{"compound": "Bi7Ti4NbO21", "space_group": "C2", "method": "HSE", "computed direct band gap [eV]": 4.00, "computed band gap including spin-orbit coupling [eV]": 3.39}